Computed values

According to DFT (PBEsol), tetragonal TbMn2B2 (I4/mmm) (remark: not the ground state) has a bulk modulus of 152 GPa.
According to DFT (PBEsol), Fe9Ge (C2/m) has a bulk modulus of 188 GPa.
At the DFT (PBEsol) level, InB4N5 (Imm2) shows a bulk modulus of 304 GPa.
At the DFT (PBEsol) level, trigonal CaMg2P2 (P-3m1) shows a bulk modulus of 60 GPa.